Calculated properties

| Compound | Symmetry | Theory | Remark | Result |
|---|---|---|---|---|
| NaLi$_{2}$Ag$_{3}$C$_{6}$ | R32, no. 155 | r2SCAN+D3(BJ)-ATM+SOC | - | directionally averaged hole effective mass (harmonic mean) 1.348 m₀; alloy formation enthalpy from the P$\bar{6}$m2 parent compounds LiAgC$_{2}$ and NaAgC$_{2}$ 1.727 meV atom⁻¹ |
| GaAsS3Se | #1 | DFT (PBEsol) | - | directionally averaged hole effective mass (harmonic mean) 0.798 m₀; Hill shear modulus 12.90 GPa; Young's modulus E in the Hill approximation 31.78 GPa; Poisson's ratio ν$_{H}$ in the Hill approximation 0.231; longitudinal wave speed c$_{L}$ in a polycrystal 3.163 km s⁻¹ |
| La$_{4}$O$_{4}$TeS | Cmmm, no. 65 | MVS | - | directionally averaged hole effective mass (harmonic mean) 0.724 m₀ |
| LaYGeMoO$_{8}$ | I$\bar{4}$, no. 82 | DFT (r2SCAN) | - | directionally averaged hole effective mass (harmonic mean) 2.505 m₀; highest Γ-point phonon frequency of the simulation cell 887.5 cm⁻¹ |
| Li$_{2}$AgBiCl$_{6}$ | R3, no. 146 | DFT (PBEsol) | - | directionally averaged hole effective mass (harmonic mean) 2.311 m₀; Hill shear modulus 9.25 GPa; Young's modulus E in the Hill approximation 24.97 GPa; single-crystal elastic constant C11 43.83 GPa; single-crystal elastic constant C12 23.99 GPa |
| Al2SSe2 | Cc | DFT (LDA) | - | directionally averaged hole effective mass (harmonic mean) 1.567 m₀ |
| MgSnF6 | P312 | r2SCAN+D3(BJ) | doubtful | directionally averaged hole effective mass (harmonic mean) 3.528 m₀ |
| ordered Sc$_{0.5}$In$_{0.5}$N | P4/nmm, no. 129 | DFT (PBEsol) | - | directionally averaged hole effective mass (harmonic mean) 0.486 m₀; Hill shear modulus 122.2 GPa; Young's modulus E in the Hill approximation 303.0 GPa; single-crystal elastic constant C11 374.7 GPa; single-crystal elastic constant C12 79.64 GPa |